Simulation summary

Task: estimate the r2SCAN+rVV10 result for hydroxylated monoclinic HfO2(001), with 7.6 bridging OH per nm², after replacing 1.9 OH per nm² by Br (1.05 nm² cell).
Answer: d(Br-Hf), mean for added Br bonded to 1 Hf 2.681 Å